{"compound": "vacancy-compensated Be-doped Pca2₁ Hf0.5Zr0.5O2, Be on 3.12% of cation sites and vacancies on 1.56% of O sites", "system": "(001) thin film under +2% biaxial strain, one quasirandom Zr16Hf15BeO63 supercell", "method": "DFT (PBEsol)", "remark": "not checked against measurements", "tr(ε^S)/3 (static, relative)": 26.4, "film k value (static, out-of-plane, fixed strain)": 26.9, "mean high-frequency relative permittivity": 5.21, "static k value along the long a-axis at fixed strain": 22.0, "static dielectric tensor component ε_22 at constant strain": 30.1, "static dielectric constant along the polar c axis at fixed strain": 26.9}
{"compound": "Sr-doped, O-deficient tetragonal Hf0.5Zr0.5O2 (P42/nmc) with Sr on 3.12% of cation sites and compensating vacancies on 1.56% of O sites", "system": "polar-phase (111) in-plane lattice, ε_∥ = -1%, this phase in its lowest-energy epitaxial orientation, single quasirandom Zr16Hf15SrO63 supercell", "method": "DFT (PBEsol)", "remark": "the same calculation in r2SCAN+rVV10 missed its lab check; the tetragonal cell is distorted, and is tetragonal only on average", "tr(ε^S)/3 (static, relative)": 33.1, "clamped out-of-plane static dielectric constant, with the fourfold axis tilted about 55° from the normal": 31.0, "minimum principal static dielectric constant (clamped, constant strain)": 25.0, "second-largest principal static permittivity at constant strain": 32.8, "largest principal low-frequency dielectric constant, clamped (fixed strain)": 41.3}
{"compound": "Yb-doped, O-deficient tetragonal HfO2 (P42/nmc) with Yb on 18.8% of cation sites and compensating vacancies on 4.69% of O sites", "system": "zero pressure, one Hf26Yb6O61 SQS", "method": "r2SCAN+rVV10", "remark": "this method missed its lab check; the tetragonal cell is distorted, and is tetragonal only on average; nearer to cubic than to tetragonal", "tr(ε^S)/3 (static, relative)": 26.8, "minimum principal static dielectric constant (clamped, constant strain)": 23.4, "second-largest principal static permittivity at constant strain": 26.7, "largest principal low-frequency dielectric constant, clamped (fixed strain)": 30.3}
{"compound": "vacancy-compensated Ga-doped Pca2₁ Hf0.5Zr0.5O2, Ga on 6.25% of cation sites and vacancies on 1.56% of O sites", "system": "(111) thin film under 0% biaxial strain, one quasirandom Hf15Zr15Ga2O63 supercell", "method": "r2SCAN+rVV10", "remark": "not checked against measurements", "tr(ε^S)/3 (static, relative)": 24.5, "film k value (static, out-of-plane, fixed strain)": 25.4, "mean high-frequency relative permittivity": 4.83, "static k value along the long a-axis at fixed strain": 20.2, "static dielectric tensor component ε_22 at constant strain": 25.2, "static dielectric constant along the polar c axis at fixed strain": 28.2}